[r2SCAN] Na₅AlS₄ (P2₁/m): splitting of the top two valence bands = 0.00 eV